Computed values

an isolated pair of neutral Br and Cd atoms, lowest electronic state found, head-on collision, by centre-of-mass energy
functional: scalar-relativistic CCSD(T)
remark: not checked against measurements
minimum interatomic separation R_min in a collision at 1 eV: 1.976 Å
minimum interatomic separation R_min in a collision at 3 eV: 1.865 Å
minimum interatomic separation R_min in a collision at 10 eV: 1.663 Å
minimum interatomic separation R_min in a collision at 30 eV: 1.423 Å
minimum interatomic separation R_min in a collision at 100 eV: 1.143 Å
minimum interatomic separation R_min in a collision at 300 eV: 0.908 Å

isolated system of one neutral oxygen atom and one neutral rhenium atom, lowest electronic state found, head-on collision, vs. center-of-mass energy
functional: scalar-relativistic PBE0
remark: not checked against measurements
minimum interatomic separation R_min in a collision at 300 eV: 0.677 Å
minimum interatomic separation R_min in a collision at 1000 eV: 0.4799 Å
minimum interatomic separation R_min in a collision at 3000 eV: 0.3263 Å

isolated system of one neutral technetium atom and one neutral cesium atom, lowest electronic state found, head-on collision, vs. center-of-mass energy
functional: scalar-relativistic ωB97M-V
remark: not checked against measurements
minimum interatomic separation R_min in a collision at 1 eV: 2.167 Å
minimum interatomic separation R_min in a collision at 3 eV: 1.994 Å
minimum interatomic separation R_min in a collision at 10 eV: 1.768 Å
minimum interatomic separation R_min in a collision at 30 eV: 1.528 Å
minimum interatomic separation R_min in a collision at 100 eV: 1.241 Å
minimum interatomic separation R_min in a collision at 300 eV: 0.979 Å

isolated system of one neutral arsenic atom and one neutral ruthenium atom, lowest electronic state found, head-on collision, vs. center-of-mass energy
functional: scalar-relativistic ωB97M-V
remark: not checked against measurements
minimum interatomic separation R_min in a collision at 1000 eV: 0.626 Å
minimum interatomic separation R_min in a collision at 3000 eV: 0.453 Å

isolated system of one neutral yttrium atom and one neutral barium atom, lowest electronic state found, head-on collision, vs. center-of-mass energy
functional: scalar-relativistic LDA
remark: not checked against measurements
minimum interatomic separation R_min in a collision at 1 eV: 2.282 Å
minimum interatomic separation R_min in a collision at 3 eV: 2.118 Å
minimum interatomic separation R_min in a collision at 10 eV: 1.865 Å
minimum interatomic separation R_min in a collision at 30 eV: 1.589 Å
minimum interatomic separation R_min in a collision at 100 eV: 1.265 Å
minimum interatomic separation R_min in a collision at 300 eV: 0.972 Å

isolated system of one neutral germanium atom and one neutral tantalum atom, lowest electronic state found, head-on collision, vs. center-of-mass energy
functional: scalar-relativistic Hartree-Fock
remark: not checked against measurements; lacks spin-orbit coupling, which matters here
minimum interatomic separation R_min in a collision at 1 eV: 2.037 Å
minimum interatomic separation R_min in a collision at 3 eV: 1.901 Å
minimum interatomic separation R_min in a collision at 10 eV: 1.665 Å
minimum interatomic separation R_min in a collision at 30 eV: 1.417 Å
minimum interatomic separation R_min in a collision at 100 eV: 1.131 Å

isolated system of one neutral potassium atom and one neutral vanadium atom, lowest electronic state found, head-on collision, vs. center-of-mass energy
functional: scalar-relativistic CCSD(T)
remark: not checked against measurements
minimum interatomic separation R_min in a collision at 10 eV: 1.535 Å
minimum interatomic separation R_min in a collision at 30 eV: 1.251 Å
minimum interatomic separation R_min in a collision at 100 eV: 0.944 Å
minimum interatomic separation R_min in a collision at 300 eV: 0.710 Å
minimum interatomic separation R_min in a collision at 1000 eV: 0.4813 Å
minimum interatomic separation R_min in a collision at 3000 eV: 0.3197 Å

isolated system of one neutral vanadium atom and one neutral chromium atom, lowest electronic state found, head-on collision, vs. center-of-mass energy
functional: scalar-relativistic Hartree-Fock
remark: not checked against measurements
minimum interatomic separation R_min in a collision at 10 eV: 1.464 Å
minimum interatomic separation R_min in a collision at 30 eV: 1.153 Å
minimum interatomic separation R_min in a collision at 100 eV: 0.888 Å
minimum interatomic separation R_min in a collision at 300 eV: 0.691 Å
minimum interatomic separation R_min in a collision at 1000 eV: 0.505 Å
minimum interatomic separation R_min in a collision at 3000 eV: 0.338 Å

isolated system of one neutral magnesium atom and one neutral osmium atom, lowest electronic state found, head-on collision, vs. center-of-mass energy
functional: scalar-relativistic MP2
remark: not checked against measurements; lacks spin-orbit coupling, which matters here
minimum interatomic separation R_min in a collision at 1 eV: 2.021 Å
minimum interatomic separation R_min in a collision at 3 eV: 1.843 Å
minimum interatomic separation R_min in a collision at 10 eV: 1.571 Å
minimum interatomic separation R_min in a collision at 30 eV: 1.295 Å
minimum interatomic separation R_min in a collision at 100 eV: 1.018 Å

an isolated pair of neutral Ar and Ag atoms, lowest electronic state found, head-on collision, by centre-of-mass energy
functional: scalar-relativistic ωB97M-V
remark: not checked against measurements
minimum interatomic separation R_min in a collision at 1 eV: 2.230 Å
minimum interatomic separation R_min in a collision at 3 eV: 1.931 Å
minimum interatomic separation R_min in a collision at 10 eV: 1.624 Å
minimum interatomic separation R_min in a collision at 30 eV: 1.348 Å
minimum interatomic separation R_min in a collision at 100 eV: 1.047 Å
minimum interatomic separation R_min in a collision at 300 eV: 0.810 Å

an isolated pair of neutral Ne and Au atoms, lowest electronic state found, head-on collision, by centre-of-mass energy
functional: scalar-relativistic ωB97M-V
remark: not checked against measurements
minimum interatomic separation R_min in a collision at 1 eV: 2.086 Å
minimum interatomic separation R_min in a collision at 3 eV: 1.792 Å
minimum interatomic separation R_min in a collision at 10 eV: 1.499 Å
minimum interatomic separation R_min in a collision at 30 eV: 1.253 Å
minimum interatomic separation R_min in a collision at 100 eV: 0.985 Å
minimum interatomic separation R_min in a collision at 300 eV: 0.750 Å

an isolated pair of neutral S and Re atoms, lowest electronic state found, head-on collision, by centre-of-mass energy
functional: scalar-relativistic ωB97M-V
remark: not checked against measurements
minimum interatomic separation R_min in a collision at 300 eV: 0.819 Å
minimum interatomic separation R_min in a collision at 1000 eV: 0.583 Å
minimum interatomic separation R_min in a collision at 3000 eV: 0.412 Å

isolated system of one neutral potassium atom and one neutral thallium atom, lowest electronic state found, head-on collision, vs. center-of-mass energy
functional: scalar-relativistic LDA
remark: not checked against measurements
minimum interatomic separation R_min in a collision at 300 eV: 0.876 Å
minimum interatomic separation R_min in a collision at 1000 eV: 0.635 Å
minimum interatomic separation R_min in a collision at 3000 eV: 0.4459 Å

isolated system of one neutral cobalt atom and one neutral germanium atom, lowest electronic state found, head-on collision, vs. center-of-mass energy
functional: scalar-relativistic LDA
remark: not checked against measurements
minimum interatomic separation R_min in a collision at 1000 eV: 0.546 Å
minimum interatomic separation R_min in a collision at 3000 eV: 0.3859 Å

isolated system of one neutral lithium atom and one neutral zinc atom, lowest electronic state found, head-on collision, vs. center-of-mass energy
functional: scalar-relativistic LDA
remark: not checked against measurements
minimum interatomic separation R_min in a collision at 1000 eV: 0.266 Å
minimum interatomic separation R_min in a collision at 3000 eV: 0.1575 Å

isolated system of one neutral molybdenum atom and one neutral tin atom, lowest electronic state found, head-on collision, vs. center-of-mass energy
functional: scalar-relativistic LDA
remark: not checked against measurements
minimum interatomic separation R_min in a collision at 1 eV: 1.963 Å
minimum interatomic separation R_min in a collision at 3 eV: 1.880 Å
minimum interatomic separation R_min in a collision at 10 eV: 1.712 Å
minimum interatomic separation R_min in a collision at 30 eV: 1.492 Å
minimum interatomic separation R_min in a collision at 100 eV: 1.203 Å
minimum interatomic separation R_min in a collision at 300 eV: 0.942 Å

isolated system of one neutral palladium atom and one neutral hafnium atom, lowest electronic state found, head-on collision, vs. center-of-mass energy
functional: scalar-relativistic PBE0
remark: not checked against measurements; lacks spin-orbit coupling, which matters here
minimum interatomic separation R_min in a collision at 1 eV: 1.804 Å
minimum interatomic separation R_min in a collision at 3 eV: 1.732 Å
minimum interatomic separation R_min in a collision at 10 eV: 1.589 Å
minimum interatomic separation R_min in a collision at 30 eV: 1.403 Å
minimum interatomic separation R_min in a collision at 100 eV: 1.164 Å

an isolated pair of neutral Rb and Re atoms, lowest electronic state found, head-on collision, by centre-of-mass energy
functional: scalar-relativistic LDA
remark: not checked against measurements
minimum interatomic separation R_min in a collision at 300 eV: 0.937 Å
minimum interatomic separation R_min in a collision at 1000 eV: 0.693 Å
minimum interatomic separation R_min in a collision at 3000 eV: 0.511 Å

an isolated pair of neutral Be and Si atoms, lowest electronic state found, head-on collision, by centre-of-mass energy
functional: scalar-relativistic PBE0
remark: not checked against measurements
minimum interatomic separation R_min in a collision at 1000 eV: 0.2402 Å
minimum interatomic separation R_min in a collision at 3000 eV: 0.1273 Å

isolated system of one neutral beryllium atom and one neutral antimony atom, lowest electronic state found, head-on collision, vs. center-of-mass energy
functional: scalar-relativistic CCSD(T)
remark: not checked against measurements
minimum interatomic separation R_min in a collision at 1000 eV: 0.3718 Å
minimum interatomic separation R_min in a collision at 3000 eV: 0.2318 Å

pair of neutral N atoms in vacuum, lowest electronic state found, head-on collision, vs. center-of-mass energy
functional: scalar-relativistic Hartree-Fock
remark: not checked against measurements
minimum interatomic separation R_min in a collision at 1000 eV: 0.219 Å
minimum interatomic separation R_min in a collision at 3000 eV: 0.1191 Å

isolated system of one neutral titanium atom and one neutral tellurium atom, lowest electronic state found, head-on collision, vs. center-of-mass energy
functional: scalar-relativistic PBE0
remark: not checked against measurements
minimum interatomic separation R_min in a collision at 1000 eV: 0.610 Å
minimum interatomic separation R_min in a collision at 3000 eV: 0.4252 Å

isolated system of one neutral hydrogen atom and one neutral yttrium atom, lowest electronic state found, head-on collision, vs. center-of-mass energy
functional: scalar-relativistic LDA
remark: not checked against measurements
minimum interatomic separation R_min in a collision at 1000 eV: 0.1792 Å
minimum interatomic separation R_min in a collision at 3000 eV: 0.0947 Å

isolated system of one neutral palladium atom and one neutral tellurium atom, lowest electronic state found, head-on collision, vs. center-of-mass energy
functional: scalar-relativistic LDA
remark: not checked against measurements
minimum interatomic separation R_min in a collision at 1000 eV: 0.716 Å
minimum interatomic separation R_min in a collision at 3000 eV: 0.519 Å

an isolated pair of neutral F and Mg atoms, lowest electronic state found, head-on collision, by centre-of-mass energy
functional: scalar-relativistic CCSD(T)
remark: not checked against measurements
minimum interatomic separation R_min in a collision at 1 eV: 1.292 Å
minimum interatomic separation R_min in a collision at 3 eV: 1.245 Å
minimum interatomic separation R_min in a collision at 10 eV: 1.136 Å
minimum interatomic separation R_min in a collision at 30 eV: 0.979 Å
minimum interatomic separation R_min in a collision at 100 eV: 0.717 Å
minimum interatomic separation R_min in a collision at 300 eV: 0.4917 Å

isolated system of one neutral potassium atom and one neutral gold atom, lowest electronic state found, head-on collision, vs. center-of-mass energy
functional: scalar-relativistic ωB97M-V
remark: not checked against measurements
minimum interatomic separation R_min in a collision at 1 eV: 2.001 Å
minimum interatomic separation R_min in a collision at 3 eV: 1.871 Å
minimum interatomic separation R_min in a collision at 10 eV: 1.639 Å
minimum interatomic separation R_min in a collision at 30 eV: 1.385 Å
minimum interatomic separation R_min in a collision at 100 eV: 1.101 Å
minimum interatomic separation R_min in a collision at 300 eV: 0.859 Å

isolated system of one neutral calcium atom and one neutral silver atom, lowest electronic state found, head-on collision, vs. center-of-mass energy
functional: scalar-relativistic CCSD(T)
remark: not checked against measurements
minimum interatomic separation R_min in a collision at 1 eV: 2.073 Å
minimum interatomic separation R_min in a collision at 3 eV: 1.894 Å
minimum interatomic separation R_min in a collision at 10 eV: 1.619 Å
minimum interatomic separation R_min in a collision at 30 eV: 1.349 Å
minimum interatomic separation R_min in a collision at 100 eV: 1.056 Å
minimum interatomic separation R_min in a collision at 300 eV: 0.816 Å

an isolated pair of neutral C and Al atoms, lowest electronic state found, head-on collision, by centre-of-mass energy
functional: scalar-relativistic ωB97M-V
remark: not checked against measurements
minimum interatomic separation R_min in a collision at 1000 eV: 0.2805 Å
minimum interatomic separation R_min in a collision at 3000 eV: 0.1538 Å

isolated system of one neutral argon atom and one neutral vanadium atom, lowest electronic state found, head-on collision, vs. center-of-mass energy
functional: scalar-relativistic PBE0
remark: not checked against measurements
minimum interatomic separation R_min in a collision at 1000 eV: 0.4758 Å
minimum interatomic separation R_min in a collision at 3000 eV: 0.314 Å

an isolated pair of neutral I and Ta atoms, lowest electronic state found, head-on collision, by centre-of-mass energy
functional: scalar-relativistic LDA
remark: not checked against measurements
minimum interatomic separation R_min in a collision at 300 eV: 0.998 Å
minimum interatomic separation R_min in a collision at 1000 eV: 0.745 Å
minimum interatomic separation R_min in a collision at 3000 eV: 0.550 Å

isolated system of one neutral gallium atom and one neutral platinum atom, lowest electronic state found, head-on collision, vs. center-of-mass energy
functional: scalar-relativistic r2SCAN
remark: not checked against measurements; lacks spin-orbit coupling, which matters here
minimum interatomic separation R_min in a collision at 1 eV: 1.736 Å
minimum interatomic separation R_min in a collision at 3 eV: 1.679 Å
minimum interatomic separation R_min in a collision at 10 eV: 1.551 Å
minimum interatomic separation R_min in a collision at 30 eV: 1.370 Å
minimum interatomic separation R_min in a collision at 100 eV: 1.130 Å

an isolated pair of neutral Br and Rh atoms, lowest electronic state found, head-on collision, by centre-of-mass energy
functional: scalar-relativistic ωB97M-V
remark: not checked against measurements
minimum interatomic separation R_min in a collision at 1 eV: 1.797 Å
minimum interatomic separation R_min in a collision at 3 eV: 1.722 Å
minimum interatomic separation R_min in a collision at 10 eV: 1.569 Å
minimum interatomic separation R_min in a collision at 30 eV: 1.369 Å
minimum interatomic separation R_min in a collision at 100 eV: 1.121 Å
minimum interatomic separation R_min in a collision at 300 eV: 0.892 Å